Calculated properties

amorphous In-Ga-Zn-O (In:Ga:Zn = 1:1:2), Zn atom (bonded to 4 O; 2.46 Å from the defect) at interstitial H (charge -1; as a hydroxyl; nearest metals Zn at 2.4 Å, Zn at 2.5 Å, Zn at 2.6 Å, Zn at 2.7 Å and In at 2.8 Å) by r2SCAN (remark: not checked against measurements; a learned potential made the glass; it may ionize in a larger cell; metals trap two of the electrons, and in HSE06 such forms are almost never as stable as charge +1; without the cell's charged background, about 0.2 eV higher per unit of positive charge; with the core hole its sign may differ) -> initial-state Zn 1s core-level shift (CLS) from the mean Zn binding energy in the defect-free film -0.31 eV, Zn 1s binding energy shift in the initial-state approximation, relative to the same atom without the defect -0.28 eV
a-Ga-Zn-O (cation ratio Ga:Zn = 1:2), Zn atom (bonded to 4 O; 3.00 Å from the defect) at interstitial H (charge -1; as a hydroxyl; nearest metals Ga at 2.4 Å, Ga at 2.6 Å, Zn at 2.6 Å, Zn at 2.8 Å and Zn at 3.0 Å) by r2SCAN (remark: not checked against measurements; a learned potential made the glass; metals trap two of the electrons, and in HSE06 such forms are almost never as stable as charge +1; without the cell's charged background, about 0.2 eV higher per unit of positive charge; with the core hole its sign may differ) -> initial-state Zn 1s core-level shift (CLS) from the mean Zn binding energy in the defect-free film -0.17 eV, Zn 1s binding energy shift in the initial-state approximation, relative to the same atom without the defect -0.04 eV
amorphous InGaZnO4 (cooled at 3 K/ps), Zn atom (neighbours O at 1.90, 1.94 and 2.07 Å; H at 1.74 Å; nearest metal Ga at 3.18 Å; 1.74 Å from the defect) at an O vacancy holding one H (charge +1; as H on metal; the missing O was bonded to 1 In, 1 Ga and 1 Zn; nearest metals Zn at 1.8 Å, In at 2.0 Å, Ga at 2.5 Å, Ga at 3.3 Å and In at 3.7 Å) by r2SCAN (remark: not checked against measurements; a learned potential made the glass; without the cell's charged background, about 0.2 eV higher per unit of positive charge; with the core hole its sign may differ) -> initial-state Zn 1s core-level shift (CLS) from the mean Zn binding energy in the defect-free film 0.80 eV, Zn 1s binding energy shift in the initial-state approximation, relative to the same atom without the defect 0.72 eV
amorphous In-Ga-Zn-O (In:Ga:Zn = 2:1:2), Zn atom (bonded to 3 O; to 4 O without the defect; 2.01 Å from the defect) at an O vacancy (charge 0; the missing O was bonded to 2 In and 1 Zn; nearest metals In at 1.7 Å, In at 1.9 Å, Zn at 2.0 Å, Zn at 2.9 Å and Ga at 3.6 Å) by r2SCAN (remark: not checked against measurements; a learned potential made the glass; with the core hole its sign may differ) -> initial-state Zn 1s core-level shift (CLS) from the mean Zn binding energy in the defect-free film 0.69 eV, Zn 1s binding energy shift in the initial-state approximation, relative to the same atom without the defect 0.86 eV